Computed values

PBEsol ΔSCF on r²SCAN+rVV10 geometries gives an N atom (bonded to 2 H and C, and to La of the surface; donating 2 H bonds to O) of intact adsorbed aniline on clean hexagonal La₂O₃(0001) (coverage 0.83 per nm²) (remark: its lab check passed, but had no case like this; a little less sure, as it converged slowly) a BE(N 1s) relative to E_vac of the surface prior to adsorption (single-line experimental calibration) of 404.06 eV.
r²SCAN ΔSCF on r²SCAN+rVV10 geometries gives an N atom (bonded to C and W) of intact adsorbed W(NtBu)2(NMe2)2 on bare NiSi(010), in the setting Pnma, whose b is the shortest axis (coverage 0.44 per nm²) (remark: its lab check passed, but had no case like this; the thin slab distorts; the surface is metastable, as it has a lower form; partly dissociated, with a bond stretched by over 18%) a N 1s core-level binding energy relative to EF (calibrated against one experimental peak) of 397.35 eV.
PBEsol ΔSCF on r²SCAN+rVV10 geometries gives an N atom (in a molecule with no bond to the surface; bonded to C and N; accepting an H bond from O) of intact adsorbed 1,2,4-triazole on Si(100)-(2×1) with one OH and one H coadsorbed on each dimer in a non-alternating arrangement along the row (coverage 0.85 per nm²) (remark: the surface is metastable, as it has a lower form) a BE(N 1s) relative to E_vac of the surface prior to adsorption (single-line experimental calibration) of 404.75 eV.
HSE06 ΔSCF on r²SCAN+rVV10 geometries gives an N atom (in C6H16HfN2; bonded to 2 C and Hf) of the adsorbed product of the step O-H* + O-Hf(NEtMe)3* → (O)2Hf(NEtMe)2* + HNEtMe (earlier: Hf(NEtMe)4 binds at O-H and loses NEtMe as HNEtMe) on hydroxylated monoclinic ZrO₂(001) surface (7.5 bridging OH/nm²) (coverage 0.93 per nm²) (remark: its lab check passed, but had no case like this; the product may have lower forms) a BE(N 1s) relative to E_vac of the surface prior to adsorption (single-line experimental calibration) of 402.65 eV.